Calculated properties

Calculations on trinickel boride (Ni<sub>3</sub>B) (Pnma, orthorhombic) with rev-vdW-DF2 (remark: not checked against measurements) yield a ΔH<sub>f</sub> of -0.26 eV atom⁻¹. Experimentally, Ni3B (Pnma) has a formation enthalpy of -88.9 kJ/mol (orthorhombic, 298 K).